ωB97M-V//r2SCAN+rVV10 gives the reaction O-Ga(NMe2)2* + H → O-Ga(NMe2)* + HNMe2 (ligand's removal by a hydrogen atom; following O-H* + Ga(NMe2)3 → O-Ga(NMe2)2* + HNMe2; the grafted Ga is bonded to one O and one OH of the surface) on SiO₂(101) surface (α-cristobalite) bearing 4.9 OH/nm² as single silanols (A = 1.63 nm² per surface cell) (remark: not checked against measurements) an energy of adsorption before reaction, with negative values for bound states of 0.02 eV, an overall reaction energy, from separated reactants to separated products of -0.77 eV, an energy change from separated reactants to products still adsorbed on the surface of -1.71 eV and an E_des of the gaseous product of 0.94 eV.
ωB97X-D3(BJ) predicts that an intermediate of the gas-phase ligand exchange WOCl4 + Ga(CH3)3 → WO(CH3)Cl3 + Ga(CH3)2Cl (singlet, with both the old and the new bonds) has a S − ΣS(free reactants) at 298 K, 1 bar of -175.9 J/(mol K) and a net charge of the first reactant fragment from Hirshfeld population analysis of 0.09 e.
r2SCAN+rVV10 gives the band of the symmetric Mo-C stretch of CH2 bonded to two Mo and O (mixed with the skeletal bend at O bonded to C and two Mo; skeletal bend at Mo bonded to C and 10 Mo; one mode per cell) at the reacting site after the step OMe* → H2C=O* + H* (earlier: OMe is adsorbed alone) on pristine Mo(110) (in-plane cell area of 1.1 nm²) (remark: not checked against measurements; the product may have lower forms) an integrated IR absorption intensity per cell, polarised along the surface normal of 0.0 km/mol.
r²SCAN predicts that an O atom (bonded to 3 In and 1 Ga; 2.85 Å from the defect) at an O vacancy holding one H (charge +1; as H on metal; the missing O was bonded to 2 In and 1 Ga; nearest metals Ga at 1.9 Å, In at 2.1 Å, In at 2.2 Å, In at 3.4 Å and In at 3.6 Å) in amorphous In-Ga oxide (In:Ga = 2:1) (remark: not checked against measurements; a learned potential made the glass; without the cell's charged background, about 0.2 eV higher per unit of positive charge; with the core hole its sign may differ) has an initial-state O 1s binding energy relative to the average for oxygen in the defect-free film of 0.24 eV and an O 1s binding energy shift in the initial-state approximation, relative to the same atom without the defect of 0.28 eV.
r²SCAN predicts that La-doped wurtzite Zn₀.₆₇Mg₀.₃₃O with La on 4.17% of cation sites and charge-compensating vacancies on 2.08% of cation sites (σ = 0, single SQS configuration, Zn₂₉Mg₁₆La₂O₄₈) (remark: not checked against measurements) has a k_t² of 14.1 %.
BEEF-vdW on rev-vdW-DF2 geometries gives an ordered monolayer of the phosphonic acid C18H39O3P (R-PO(OH)2 → RPO3H* + ½ H2, R = octadecyl) on clean titanium (0001) surface (3.85 molecules per square nanometre, with 2 in the computational cell) (remark: this kind of calculation missed its lab check; r2SCAN+rVV10's magnetism here may be an artefact; such changes were mostly too negative; a packing that reacted further is lower, so the layer may not last; without spin, though the layer may be magnetic) a change in work function after coating (Δφ) of -2.15 eV.
r2SCAN on HSE06 geometries gives the Ir_In defect in bixbyite In₂O₃ [Ia3̄, cubic] (charge +2, spin 1, on the In site with 6 O at a mean 2.18 Å, about Ci symmetry, nucleus: In with 6 O at 2.10 to 2.41 Å, 3.39 Å from the atom with the most spin, mean of 2 alike) a CQ(¹¹⁵In) of 213 MHz and a spin-up minus spin-down electron count in the atom's Voronoi cell of 0.011 electrons.
r²SCAN gives an extra Mn atom in amorphous Al2O3 (charge +3, Fermi level at mid-gap, mean over cells' lowest sites) (remark: not checked against measurements; a learned potential made the glass; the glass settled further in some cells) a solution energy relative to bulk Mn of 1.46 eV and a solution energy relative to a free Mn atom of -1.77 eV.